We ran HSE06 hybrid DFT on a near-interfacial Si DB (three back bonds to C) with added F in a stack of SiO2 on (11-20)-face 4H-SiC (0.8 Å deep in the 4H-SiC, measured from interface 1) (remark: one site in one model; this method missed its lab check) and found that its isotropic C-13 hyperfine coupling of the atom with the most spin (charge state +1) is 85.9 MHz. When a hydrogen–carbon defect pair (H_i–C_Si) in diamond cubic silicon in #227 (overall spin moment 0 μB when the defect charge is +1, 1 μB when it is 0) is calculated with HSE06 hybrid DFT, the mass-weighted displacement ΔQ between the charge states (+1/0) is 1.00 amu^½ Å and the largest displacement of an atom between the charge states (+1/0) is 0.11 Å. When Rh2MoO6 in #136 (r2SCAN lattice parameters and atomic positions) is calculated with r2SCAN+SOC + Boltzmann transport with a constant mean free path (remark: not checked against measurements; it has a gap, or nearly one, in some functional, so may be no metal), the transverse orbital magnetoresistance Δρ/ρ (averaged over three axes, with field times mean free path at 100 T nm) is 0.82 %, the transverse orbital magnetoresistance Δρ/ρ (averaged over three axes, with field times mean free path at 1000 T nm) is 46 %, the longitudinal orbital magnetoresistance Δρ/ρ (averaged over three axes, with field times mean free path at 100 T nm) is 0.13 % and the longitudinal orbital magnetoresistance Δρ/ρ (averaged over three axes, with field times mean free path at 1000 T nm) is 4.6 %. We ran rev-vdW-DF2 on solid Ag2(thd)2(PEt3)2 (crystal of discrete molecules packed in P-1, 2 f.u. in the primitive cell) and found that its density is 1.365 g/cm³. When a hydrogen–magnesium defect pair (H_i–Mg_Ga) in wurtzite gallium nitride (charge 0, atom: N with 1 H at 1.03 Å, 3 Ga at 2.02 to 2.03 Å and 1 Mg at 2.16 Å, 1.0 Å from the defect) is calculated with PBEsol ΔSCF on r2SCAN geometries (remark: such values missed their lab check), the core-level N 1s binding-energy shift (relative to the perfect crystal) is 0.96 eV. We ran rev-vdW-DF2 on the reaction Ir(CH2CCH2)(CO)3* → Ir(CO)3* + CH2CCH2* on Ir(211) (remark: this method missed its lab check) and found that its activation barrier from the adsorbed reactant is 0.36 eV. When rock-salt Al0.75Sc0.25N doped with 2.08 at.% Y (cation basis) (zero external stress, random alloy modelled by one Al35Sc12YN48 SQS) is calculated with r2SCAN meta-GGA (remark: not checked against measurements), the lattice constant a is 4.199 Å. When cobalt replacing beryllium (Co_Be) in wurtzite beryllium oxide in #186 is calculated with HSE06 hybrid DFT, the distance from the Co atom to its nearest neighbour, O (charge -2) is 1.91 Å, the displacement of the Co atom from the lattice site (charge -2) is 0.27 Å, the distance from the Co atom to its nearest neighbour, O (charge -3) is 1.86 Å and the displacement of the Co atom from the lattice site (charge -3) is 0.40 Å.